Calculated properties

Compound	Space group	System	Method	Result
MgCdO2	R-3m	(10-14) surface	DFT (r2SCAN)	surface energy σ 0.84 J/m²
BiZn6InSn4O6	Cm, monoclinic	-	r2SCAN+rVV10	calculated density 6.85 g/cm^3; energy relative to the most stable decomposition products 126 meV per atom; energy of cohesion 3.56 eV/atom; D(EF) 0.19 per eV per atom
La2O2Te	P-3m1	-	DFT (r2SCAN)	calculated direct band gap 1.63 eV
W2MoAu2Si5	Pmmn, orthorhombic	-	DFT (r2SCAN)	volume per atom 14.5 Å³ per atom